Calculated properties

With PBEsol+D3(BJ), we obtain for MgZnGeSe<sub>2</sub>S<sub>2</sub> [C2, #5] an energy of mixing ΔE<sub>mix</sub> (reference states: MgZnGeS<sub>4</sub> and MgZnGeSe<sub>4</sub>, both in space group I-4) of 4.482 meV per atom.